Calculated properties

## cyclo[C(CHCH)CCHCHCHCH]_ads → cyclo[C(CCH)CCHCHCHCH]_ads + H_ads at the ruthenium (10-15) surface
harmonic transition-state theory on rev-vdW-DF2 results
remark: this method missed its lab check on barriers
log10(k<sub>1</sub>/s⁻¹), forward step, T = 200 °C: 11.5
log10(k<sub>1</sub>/s⁻¹), forward step, T = 300 °C: 11.8
log10(k<sub>1</sub>/s⁻¹), forward step, T = 400 °C: 12.1
log10 of the reverse rate coefficient in s⁻¹ per surface site at 300 °C, for unit coverages of the reacting species: 7.3

## reaction N(CH<sub>3</sub>)<sub>3</sub>* + O* → CH<sub>3</sub>N(CH<sub>2</sub>)CH<sub>3</sub>* + OH* on the Mo(110) surface
harmonic transition-state theory on r²SCAN+rVV10//rev-vdW-DF2 results
remark: the same calculation in rev-vdW-DF2 missed its lab check on barriers
log10 of the site-normalized forward rate constant in s⁻¹ at unit coverages, 200 °C: -1.4
log10 of the site-normalized forward rate constant in s⁻¹ at unit coverages, 300 °C: 1.0
log10 of the site-normalized forward rate constant in s⁻¹ at unit coverages, 400 °C: 2.6
log10 of the reverse rate coefficient in s⁻¹ per surface site at 300 °C, for unit coverages of the reacting species: 3.7

## Ta(NH<sub>2</sub>)F<sub>5</sub>(ads) → Ta(NH<sub>2</sub>)F<sub>4</sub>(ads) + F(ads) on ε-TaN(10-11) (N termination)
harmonic transition-state theory on RPBE//rev-vdW-DF2 results
remark: a bond is so stretched that an adsorbate may be little more than its pieces; the path may not begin at the reactant's pose; the saddle is mainly another motion than the bond's breaking
log10(k<sub>1</sub>/s⁻¹), forward step, T = 200 °C: 13.0
log10(k<sub>1</sub>/s⁻¹), forward step, T = 300 °C: 13.1
log10(k<sub>1</sub>/s⁻¹), forward step, T = 400 °C: 13.1

## the reaction IrF* → Ir* + F* on Ir(211) precovered with 16.4 B per nm², 1.09 nm² cell
harmonic transition-state theory on RPBE//rev-vdW-DF2 results
remark: the saddle has no imaginary mode on a rigid slab; the surface itself rearranges
log10(k<sub>1</sub>/s⁻¹), forward step, T = 200 °C: 3.8
log10(k<sub>1</sub>/s⁻¹), forward step, T = 300 °C: 5.2
log10(k<sub>1</sub>/s⁻¹), forward step, T = 400 °C: 6.2

## reaction Al(Me-amd)(CH3)* → Al(Me-amd)* + CH3* on Al-terminated θ-CuAl2(001), Me-amd: N,N'-dimethylacetamidinate
harmonic transition-state theory on rev-vdW-DF2 results
remark: this method missed its lab check on barriers; the barrier may be too low, as DFT didn't follow the whole path
log10(k<sub>1</sub>/s⁻¹), forward step, T = 200 °C: 2.6
log10(k<sub>1</sub>/s⁻¹), forward step, T = 300 °C: 4.9
log10(k<sub>1</sub>/s⁻¹), forward step, T = 400 °C: 6.6
log10 of the reverse rate coefficient in s⁻¹ per surface site at 300 °C, for unit coverages of the reacting species: 7.6

## the reaction cyclo[C(CH2CH3)(SiCl3)CHCHCHCH]* → (EtCp)* + SiCl3* on Ru/Si-terminated CsCl-type RuSi(110)
harmonic transition-state theory on optB88-vdW//rev-vdW-DF2 results
remark: the same calculation in rev-vdW-DF2 missed its lab check on barriers; a much lower path may exist
log10(k<sub>1</sub>/s⁻¹), forward step, T = 200 °C: 1.5
log10(k<sub>1</sub>/s⁻¹), forward step, T = 300 °C: 3.7
log10(k<sub>1</sub>/s⁻¹), forward step, T = 400 °C: 5.2
log10 of the reverse rate coefficient in s⁻¹ per surface site at 300 °C, for unit coverages of the reacting species: -9.2
common logarithm of the reaction probability per molecule striking the surface from the gas at 300 °C: -7.9

## elementary step CNH<sub>2</sub>* + * → CNH* + H* on Rh(111)
harmonic transition-state theory on RPBE//rev-vdW-DF2 results
log10(k<sub>1</sub>/s⁻¹), forward step, T = 200 °C: -2.1
log10(k<sub>1</sub>/s⁻¹), forward step, T = 300 °C: 0.4
log10(k<sub>1</sub>/s⁻¹), forward step, T = 400 °C: 2.2
log10 of the reverse rate coefficient in s⁻¹ per surface site at 300 °C, for unit coverages of the reacting species: 2.4

## reaction NH<sub>2</sub>* + O* → NH* + OH* on the Cu(111) surface
harmonic transition-state theory on RPBE//rev-vdW-DF2 results
log10 of the site-normalized forward rate constant in s⁻¹ at unit coverages, 200 °C: 5.8
log10 of the site-normalized forward rate constant in s⁻¹ at unit coverages, 300 °C: 7.0
log10 of the site-normalized forward rate constant in s⁻¹ at unit coverages, 400 °C: 7.9
log10 of the reverse rate coefficient in s⁻¹ per surface site at 300 °C, for unit coverages of the reacting species: 6.2

## decomposition of adsorbed SiH<sub>4</sub> to adsorbed SiH<sub>3</sub> and adsorbed H on silicon-terminated tetragonal MoSi<sub>2</sub>(112) with 16.9 extra silicon atoms preadsorbed per square nanometer, 1.24 nm² cell
harmonic transition-state theory on r²SCAN+rVV10//rev-vdW-DF2 results
remark: the same calculation in rev-vdW-DF2 missed its lab check on clean surfaces' barriers; the surface itself rearranges; the layer rearranges into a lower form than its reference; the layer has a lower arrangement that the search missed; counts from the reactant's rearranged layer
log10(k<sub>1</sub>/s⁻¹), forward step, T = 200 °C: 7.4
log10(k<sub>1</sub>/s⁻¹), forward step, T = 300 °C: 8.1
log10(k<sub>1</sub>/s⁻¹), forward step, T = 400 °C: 8.6
log10 of the reverse rate coefficient in s⁻¹ per surface site at 300 °C, for unit coverages of the reacting species: -4.1

## surface reaction BH(ads) → B(ads) + H(ads) on Ni(111)
harmonic transition-state theory on r²SCAN+rVV10//rev-vdW-DF2 results
remark: the same calculation in rev-vdW-DF2 missed its lab check on barriers
log10(k<sub>1</sub>/s⁻¹), forward step, T = 200 °C: 6.6
log10(k<sub>1</sub>/s⁻¹), forward step, T = 300 °C: 7.8
log10(k<sub>1</sub>/s⁻¹), forward step, T = 400 °C: 8.7
log10 of the reverse rate coefficient in s⁻¹ per surface site at 300 °C, for unit coverages of the reacting species: 10.5

## reaction Mo((CH3)3CN)2(N(CH3)2)2* → Mo((CH3)3CN)2(CH3NCH2)(N(CH3)2)* + H* on Si-terminated Mo3Si(110)
harmonic transition-state theory on RPBE//rev-vdW-DF2 results
remark: the reactant is unbound in this method, so this means little
log10(k<sub>1</sub>/s⁻¹), forward step, T = 200 °C: 5.5
log10(k<sub>1</sub>/s⁻¹), forward step, T = 300 °C: 6.8
log10(k<sub>1</sub>/s⁻¹), forward step, T = 400 °C: 7.8

## the reaction CH3CH* → CH2CH* + H* on Co/Si-terminated CoSi2(110)
harmonic transition-state theory on RPBE//rev-vdW-DF2 results
log10(k<sub>1</sub>/s⁻¹), forward step, T = 200 °C: 7.0
log10(k<sub>1</sub>/s⁻¹), forward step, T = 300 °C: 7.9
log10(k<sub>1</sub>/s⁻¹), forward step, T = 400 °C: 8.6
log10 of the reverse rate coefficient in s⁻¹ per surface site at 300 °C, for unit coverages of the reacting species: 10.6

## Al–F bond cleavage in Al(CH<sub>3</sub>CH(CH<sub>2</sub>)CH<sub>3</sub>)3F* to give Al(CH<sub>3</sub>CH(CH<sub>2</sub>)CH<sub>3</sub>)3* and F* on the Al-terminated (110) surface of Al<sub>3</sub>Ti
harmonic transition-state theory on rev-vdW-DF2 results
remark: this method missed its lab check on barriers; only an estimate, as no saddle converged
log10(k<sub>1</sub>/s⁻¹), forward step, T = 200 °C: 4.9
log10(k<sub>1</sub>/s⁻¹), forward step, T = 300 °C: 6.4
log10(k<sub>1</sub>/s⁻¹), forward step, T = 400 °C: 7.5
log10 of the reverse rate coefficient in s⁻¹ per surface site at 300 °C, for unit coverages of the reacting species: 11.3

## reaction NH<sub>2</sub>* + O* → NH* + OH* on the Al/Sc-terminated Al<sub>3</sub>Sc(111) surface
harmonic transition-state theory on optB88-vdW//rev-vdW-DF2 results
remark: the same calculation in rev-vdW-DF2 missed its lab check on barriers
log10 of the site-normalized forward rate constant in s⁻¹ at unit coverages, 200 °C: 2.6
log10 of the site-normalized forward rate constant in s⁻¹ at unit coverages, 300 °C: 4.4
log10 of the site-normalized forward rate constant in s⁻¹ at unit coverages, 400 °C: 5.7
log10 of the reverse rate coefficient in s⁻¹ per surface site at 300 °C, for unit coverages of the reacting species: 8.9

## breakdown of CHCC already adsorbed on Co/Si-terminated CoSi(100) into CH* and C2*
harmonic transition-state theory on RPBE//rev-vdW-DF2 results
log10(k<sub>1</sub>/s⁻¹), forward step, T = 200 °C: -4.8
log10(k<sub>1</sub>/s⁻¹), forward step, T = 300 °C: -1.7
log10(k<sub>1</sub>/s⁻¹), forward step, T = 400 °C: 0.6
log10 of the reverse rate coefficient in s⁻¹ per surface site at 300 °C, for unit coverages of the reacting species: 2.8

## elementary step RuO(OH)* + * → RuO* + OH* on Al-terminated RuAl(100)
harmonic transition-state theory on r²SCAN+rVV10//rev-vdW-DF2 results
remark: the same calculation in rev-vdW-DF2 missed its lab check on barriers
log10(k<sub>1</sub>/s⁻¹), forward step, T = 200 °C: 3.7
log10(k<sub>1</sub>/s⁻¹), forward step, T = 300 °C: 5.2
log10(k<sub>1</sub>/s⁻¹), forward step, T = 400 °C: 6.3
log10 of the reverse rate coefficient in s⁻¹ per surface site at 300 °C, for unit coverages of the reacting species: 8.4

## breakdown of Ir(CH<sub>2</sub>CHCH<sub>2</sub>)(CO) already adsorbed on Al/Ir-terminated IrAl(110) into Ir(CH<sub>2</sub>CHCH<sub>2</sub>)* and CO*
harmonic transition-state theory on r²SCAN+rVV10//rev-vdW-DF2 results
remark: the same calculation in rev-vdW-DF2 missed its lab check on barriers
log10(k<sub>1</sub>/s⁻¹), forward step, T = 200 °C: 5.2
log10(k<sub>1</sub>/s⁻¹), forward step, T = 300 °C: 6.5
log10(k<sub>1</sub>/s⁻¹), forward step, T = 400 °C: 7.4
log10 of the reverse rate coefficient in s⁻¹ per surface site at 300 °C, for unit coverages of the reacting species: 6.0

## breakup of surface-bound CH<sub>2</sub>C into adsorbed CH<sub>2</sub> and a C adatom on the Si-terminated (011) face of PtSi (unit cell edges b < a < c)
harmonic transition-state theory on r²SCAN+rVV10//rev-vdW-DF2 results
remark: the same calculation in rev-vdW-DF2 missed its lab check on barriers; the surface itself rearranges
log10(k<sub>1</sub>/s⁻¹), forward step, T = 200 °C: -11.1
log10(k<sub>1</sub>/s⁻¹), forward step, T = 300 °C: -6.9
log10(k<sub>1</sub>/s⁻¹), forward step, T = 400 °C: -3.9

## elementary step OH* → H* + O* on C49-TiSi<sub>2</sub>(021) with Si termination (cell axes a < c < b)
harmonic transition-state theory on RPBE//rev-vdW-DF2 results
log10(k<sub>1</sub>/s⁻¹), forward step, T = 200 °C: 4.1
log10(k<sub>1</sub>/s⁻¹), forward step, T = 300 °C: 5.7
log10(k<sub>1</sub>/s⁻¹), forward step, T = 400 °C: 6.8
log10 of the reverse rate coefficient in s⁻¹ per surface site at 300 °C, for unit coverages of the reacting species: 2.6

## dissociation of adsorbed CH<sub>3</sub>NC(CH<sub>3</sub>)NCH<sub>2</sub> into adsorbed CH<sub>3</sub>NC(CH<sub>3</sub>)NCH and H on the Al/Ni-terminated NiAl(110) surface
harmonic transition-state theory on RPBE//rev-vdW-DF2 results
log10(k<sub>1</sub>/s⁻¹), forward step, T = 200 °C: 5.9
log10(k<sub>1</sub>/s⁻¹), forward step, T = 300 °C: 7.1
log10(k<sub>1</sub>/s⁻¹), forward step, T = 400 °C: 8.0
log10 of the reverse rate coefficient in s⁻¹ per surface site at 300 °C, for unit coverages of the reacting species: 8.7
common logarithm of the reaction probability per molecule striking the surface from the gas at 300 °C: -4.1